According to PET-OMat-S (machine-learned potential), the RuBa3N3(0001) surface (P63/m) (10.9 Å film) has a surface energy of 0.32 J m-2. According to BLYP, the rubidium bisulfide(100) surface (Cmcm) (4.9 Å film) (remark: doubtful: it includes the strain energy of another functional's geometry) has a surface energy of 0.09 J m-2. According to r²SCAN, the GaIr2CaSi(100) surface (P4/nmm) (8.2 Å film) has a surface energy of 1.60 J m-2. At the HISS level, the Ga3InBP5(11-20) surface (R3m) (3.8 Å film) (remark: doubtful: it includes the strain energy of another functional's geometry) shows a surface energy of 0.50 J m-2. According to PET-OMAD-S (machine-learned potential), the Ir3Y(100) surface (C2/m) (4.3 Å film) has a surface energy of 2.04 J m-2. At the r²SCAN level, the (110) surface of Ta2WAl (P4/mmm) (7.0 Å film) shows a surface energy of 2.44 J m-2. At the HSE06 level, the Al3Pt2Rh(110) surface (P4/mmm) (6.2 Å film) (remark: doubtful: it includes the strain energy of another functional's geometry) shows a surface energy of 1.63 J m-2. At the HSE06 level, the AlNiCoTa(110) surface (F-43m) (8.3 Å film) (remark: doubtful: it includes the strain energy of another functional's geometry) shows a surface energy of 2.10 J m-2. At the MACE-MPA-0 (machine-learned potential) level, the quicksilver(0001) surface (P63/mmc) (13.3 Å film) shows a surface energy of 0.07 J m-2. According to r²SCAN, the (100) surface of Nb2CoSi2 (C2/m) (8.4 Å film) has a surface energy of 2.62 J m-2. At the SevenNet-l3i5 (machine-learned potential) level, the dilithium metasilicate(110) surface (Cmc21) (14.0 Å film) shows a surface energy of 0.92 J m-2. According to LDA, the Ga5NAs4(100) surface (Imm2) (7.7 Å film) (remark: doubtful: it includes the strain energy of another functional's geometry) has a surface energy of 0.77 J m-2. According to PBEsol, the Cu2NiSr(11-20) surface (R3m) (8.2 Å film) has a surface energy of 1.22 J m-2. At the MACE-MPA-0+D3(BJ) (machine-learned potential) level, the β-barium fluorozirconate(110) surface (6.3 Å film) shows a surface energy of 0.49 J m-2. At the SevenNet-0 (machine-learned potential) level, the TlAg2NaSe2(11-20) surface (P-3m1) (6.7 Å film) shows a surface energy of 0.30 J m-2. At the LDA level, the InAu4Si(100) surface (P-1) (4.5 Å film) (remark: doubtful: it includes the strain energy of another functional's geometry) shows a surface energy of 1.16 J m-2.